Q: What does r²SCAN give for an H atom (neighbours Zn at 1.67 Å (which has 3 O), Zn at 1.67 Å (1 O); nearest O at 2.45 and 2.85 Å) at an O vacancy holding one H (charge -1; as H on metal; the missing O was bonded to 1 In and 2 Zn; nearest metals Zn at 1.2 Å, In at 1.9 Å, Zn at 2.1 Å, Ga at 3.1 Å and Zn at 3.7 Å) in a-InGaZnO<sub>4</sub> at a low density of 5.53 g/cm³ (remark: such values missed their lab check, which had only other elements; a learned potential made the glass; metals trap two of the electrons, and in HSE06 such forms are almost never as stable as charge +1; includes a lasting rearrangement of the glass)?
A: The ²H quadrupole coupling C_Q (eQV_zz/h) is 0.054 MHz and the EFG tensor asymmetry is 0.53.